r2SCAN+rVV10 gives amorphous Ge38In10Se52 (remark: a learned potential made the glass) a specific heat capacity in the harmonic approximation at 100 K of 0.223 J/(g K), a specific heat capacity in the harmonic approximation at 150 K of 0.264 J/(g K), a specific heat capacity in the harmonic approximation at 200 K of 0.282 J/(g K), a specific heat capacity in the harmonic approximation at 250 K of 0.292 J/(g K), a specific heat capacity in the harmonic approximation at 300 K of 0.298 J/(g K) and a specific heat capacity in the harmonic approximation at 400 K of 0.303 J/(g K).
r2SCAN+rVV10 predicts that amorphous Si76H18C6 (density 2.363 g/cm³) (remark: a learned potential made the glass; the alloy has partly unmixed) has a specific heat capacity in the harmonic approximation at 500 K of 0.925 J/(g K) and a specific heat capacity in the harmonic approximation at 600 K of 0.962 J/(g K).